compound & symmetry & method & D(EF) [per eV per atom] \\
\hline
Ni2 Sb1 Sn1 Ti2 & #160 & r2SCAN & 0.57 \\
Y2Pd3CuSi4 & P-4m2 & r2SCAN & 0.32 \\
Au15 Ba2 In2 & #166 & r2SCAN & 0.40 \\
Ag4 Sn4 Sr3 & #71 & r2SCAN & 0.54 \\
Mg5 Ni2 Sr1 & #71 & r2SCAN & 0.63 \\
Ca5 In4 La1 & #123 & r2SCAN & 0.68 \\
ZrNb2Mo & Immm & r2SCAN & 1.07 \\
Al1 Fe1 Mn2 & #25 & r2SCAN & 0.53 \\
Ni4 Ru1 V1 & #63 & r2SCAN & 0.57 \\
Au1 Mg5 Pd4 & #123 & r2SCAN & 0.35 \\
Pd4 Sn3 Sr4 & #15 & r2SCAN & 0.42 \\
Fe4 Ni5 Pt1 & #12 & r2SCAN & 0.60 \\